Zr2RuZn3 in R-3m by r²SCAN -> nearest neighbours (Zn–Zn) 2.56 Å, nearest neighbours (Ru–Zn) 2.61 Å, nearest neighbours (Zr–Ru) 3.00 Å